Computed values

* amorphous In-Ga-Zn-O (In:Ga:Zn = 3:1:2), metal atom (of those within 4 Å) whose 1s level changes most at interstitial H (charge +1): LAK ΔSCF on r2SCAN geometries (remark: not checked against measurements; a learned potential made the glass; some sites include a lasting rearrangement of the glass) 1σ spread of the Zn 2p core-level binding-energy shift over 11 sites where that atom is Zn 0.36 eV